Calculated properties

Crystal	Symmetry	System	Theory	Remark	Result	measured
CaFe4Sb12	Im-3	-	r2SCAN	-	lattice parameter a 9.161 Å	a = 9.162 Å (filled skutterudite)
cubic YbCu4Cd	F-43m, #216	-	r2SCAN	doubtful	D(E) averaged from about 0.4 eV below to about 0.4 eV above E_F 1.889 states/eV per atom	-
tetragonal Ba2Sr4Bi3O2	I4/mmm, #139	(101) surface plane, 9.9-Å-thick slab	HSE06	doubtful: it includes the strain energy of another functional's geometry	E_surf 0.51 J/m2	-
hexagonal Co2PdNi	P-6m2, #187	(11-20) surface plane, 7.7-Å-thick slab	HSE06	doubtful: it includes the strain energy of another functional's geometry	E_surf 0.82 J/m2	-
La2RuFeSi4	Amm2	(010) surface, 10.5 Å film	r2SCAN	doubtful	work function φ 3.59 eV	-
cubic PdSe2	-	cadmium substitutional on palladium, 1 out of 8	r2SCAN	-	substitution energy E_sub -0.21 eV	-
tetragonal ZrV2Ga4	I4/mmm, #139	-	PET-OMat-S (machine-learned potential)	-	V/N 15.7 A^3/atom	-
rhombohedral HgZn2S3	R3m, #160	(11-20) surface plane, 3.9-Å-thick slab	HSE06	-	E_surf 0.22 J/m2	-